formula; case; method; remark; result
reaction CH3C(CH2)CH2* + O* → tmm* + OH* on Mo(111); tmm: trimethylenemethane; harmonic transition-state theory on rev-vdW-DF2; this method missed its lab check on barriers; "log10 of the forward rate constant in s⁻¹ (200 °C, per site at unit coverages) 5.2; log10 of the forward rate constant in s⁻¹ (300 °C, per site at unit coverages) 6.5; log10 of the forward rate constant in s⁻¹ (400 °C, per site at unit coverages) 7.4; log10 of the backward rate constant in s⁻¹ (300 °C, per site at unit coverages) 8.0"
the reaction HCOOH* → CHOH* + O* on Ru(10-11); -; harmonic transition-state theory on optB88-vdW//rev-vdW-DF2; the same calculation in rev-vdW-DF2 missed its lab check on barriers; "log10 of the forward rate constant in s⁻¹ (200 °C) 7.8; log10 of the forward rate constant in s⁻¹ (300 °C) 8.9; log10 of the forward rate constant in s⁻¹ (400 °C) 9.6; log10 of the backward rate constant in s⁻¹ (300 °C, per site at unit coverages) 2.4; log10 of the reaction probability per collision from the gas (300 °C) -0.3"
ligand dissociation step on Ir(211) (BHOC(CF3)(CHC(CF3)(O))* → hfac* + BH*); hfac: hexafluoroacetylacetonate; harmonic transition-state theory on r2SCAN+rVV10//rev-vdW-DF2; the same calculation in rev-vdW-DF2 missed its lab check on barriers; "log10 of the forward rate constant in s⁻¹ (200 °C) 3.4; log10 of the forward rate constant in s⁻¹ (300 °C) 5.1; log10 of the forward rate constant in s⁻¹ (400 °C) 6.3; log10 of the backward rate constant in s⁻¹ (300 °C, per site at unit coverages) 0.6"
the reaction Rh(EtCp)* + O* → Rh(cyclo[C(CHCH3)CHCHCHCH])* + OH* on Rh(111); -; harmonic transition-state theory on r2SCAN+rVV10//rev-vdW-DF2; "the same calculation in rev-vdW-DF2 missed its lab check on barriers; the barrier may be too low, as DFT didn't follow the whole path; the slab's lower magnetic state isn't used"; "log10 of the forward rate constant in s⁻¹ (200 °C, per site at unit coverages) 2.3; log10 of the forward rate constant in s⁻¹ (300 °C, per site at unit coverages) 4.2; log10 of the forward rate constant in s⁻¹ (400 °C, per site at unit coverages) 5.5; log10 of the backward rate constant in s⁻¹ (300 °C, per site at unit coverages) 2.8"